Within r2SCAN+rVV10, CHf2N4(01-11) (space group No. 164) is found to have an E_surf of 1.22 J m⁻².
Within r2SCAN+rVV10, CuSb(11-21) (space group No. 194) is found to have an E_surf of 0.84 J m⁻².